DFT results

Task: estimate the LAK + Landauer transport result for the [1-100] symmetric tilt grain boundary with boundary plane (11-28) in hcp Zr (remark: the same calculation in r2SCAN missed its lab check; may include another fault beside the boundary; may depend on the cell's size).
Answer: specific resistance 3.20 fΩ m², mean electron reflection probability 63.9 % and Landauer conductance per area 0.1997 ×10¹⁵ S/m²

Task: estimate the LAK + Landauer transport result for the N-terminated rock-salt TaN(111) / bcc Mo(110) junction (bottom-to-top order, 5:6 surface-cell match, maximum strain 0.7%, 19° twist between close-packed rows of successive crystals) (remark: the same calculation in r2SCAN missed its lab check on sharp joins of pure metals; an idealized interface; a form of nearly equal energy has another resistance; a layer is distorted or partly rebuilt).
Answer: specific resistance 2.52 fΩ m² and Landauer conductance per area 0.3066 ×10¹⁵ S/m²